Calculated properties

Within r²SCAN, a Zn atom (bonded to 5 O; 4.00 Å from the defect) at interstitial H (charge -1; as H on metal; nearest metals In at 2.0 Å, In at 2.0 Å, Zn at 2.4 Å, Zn at 2.9 Å and In at 3.1 Å) in amorphous InGaZnO4 of low density (5.53 g/cm³) (remark: such values missed their lab check; a learned potential made the glass; usually not the lowest form at this charge) is found to have a ⁶⁷Zn NQCC (C_Q) of -16.5 MHz and an asymmetry parameter of the nuclear quadrupole interaction of 0.64.

Within r²SCAN, a Zn atom (bonded to 4 O at 1.90 to 2.03 Å) in amorphous phase of In-Ga-Zn-O with 5:1:6 cation stoichiometry (defect-free, quenched sample 3) (remark: such values missed their lab check; a learned potential made the glass) is found to have a ⁶⁷Zn NQCC (C_Q) of -19.2 MHz and an asymmetry parameter of the nuclear quadrupole interaction of 0.69.

Within r²SCAN, a Zn atom (bonded to 4 O; 3.89 Å from the defect) at an O vacancy holding one H (charge -1; as H on metal; the missing O was bonded to 3 In and 1 Ga; nearest metals Ga at 1.6 Å, In at 2.2 Å, In at 2.4 Å, In at 2.5 Å and Ga at 3.4 Å) in amorphous phase of In-Ga-Zn-O with 2:1:2 cation stoichiometry (remark: such values missed their lab check; a learned potential made the glass; it may ionize in a larger cell; metals trap two of the electrons, and in HSE06 such forms are almost never as stable as charge +1; includes a lasting rearrangement of the glass) is found to have a ⁶⁷Zn NQCC (C_Q) of 26.3 MHz and an asymmetry parameter of the nuclear quadrupole interaction of 0.52.

A Zn atom (bonded to 4 O; to 5 O without the defect; 2.35 Å from the defect) at an O vacancy holding one H (charge -1; as H on metal; the missing O was bonded to 1 In, 1 Ga and 1 Zn; nearest metals Ga at 2.0 Å, In at 2.1 Å, Zn at 2.4 Å, In at 3.2 Å and Zn at 3.5 Å) in amorphous In-Ga-Zn oxide (In:Ga:Zn = 1:1:4) was studied in r²SCAN (remark: such values missed their lab check; a learned potential made the glass; it may ionize in a larger cell; metals trap two of the electrons, and in HSE06 such forms are almost never as stable as charge +1; the sign means little, as η is near 1), where its ⁶⁷Zn NQCC (C_Q) equals 16.2 MHz and its asymmetry parameter of the nuclear quadrupole interaction equals 0.98.

A Zn atom (with a share of the trapped electrons; neighbours O at 1.94, 1.99 and 1.99 Å; nearest metal In at 2.53 Å; 4.38 Å from the defect) at interstitial H (charge -1; as a hydroxyl; nearest metals Zn at 2.6 Å, Zn at 2.6 Å, Ga at 2.6 Å, Ga at 2.6 Å and In at 2.9 Å) in amorphous phase of In-Ga-Zn-O with 1:1:2 cation stoichiometry was studied in r²SCAN (remark: such values missed their lab check; a learned potential made the glass; metals trap two of the electrons, and in HSE06 such forms are almost never as stable as charge +1; includes a lasting rearrangement of the glass), where its ⁶⁷Zn NQCC (C_Q) equals 25.2 MHz and its asymmetry parameter of the nuclear quadrupole interaction equals 0.53.

A Zn atom (bonded to 4 O; 3.18 Å from the defect) at an O vacancy holding one H (charge -1; as H on metal; the missing O was bonded to 1 In, 1 Ga and 1 Zn; nearest metals Zn at 1.5 Å, Ga at 1.6 Å, In at 2.4 Å, Ga at 3.1 Å and Zn at 3.3 Å) in amorphous phase of In-Ga-Zn-O with 1:3:2 cation stoichiometry was studied in r²SCAN (remark: such values missed their lab check; a learned potential made the glass; the structure isn't a minimum in HSE06; metals trap two of the electrons, and in HSE06 such forms are almost never as stable as charge +1), where its ⁶⁷Zn NQCC (C_Q) equals 20.1 MHz and its asymmetry parameter of the nuclear quadrupole interaction equals 0.69.